DFT (PBEsol) predicts that trigonal TiTaN2 (P-3m1, trigonal) has an elastic constant C13 of 181.6 GPa, an elastic constant C33 of 709.1 GPa, an elastic constant C44 of 216.4 GPa, a Drude plasma energy (mean over directions) of 4.982 eV, a Drude plasma energy (in the basal plane) of 5.426 eV and a Drude plasma energy (along c) of 3.949 eV.
DFT (PBEsol) gives rock-salt SnAs an electrons' mean free path at 300 K of 12.56 nm.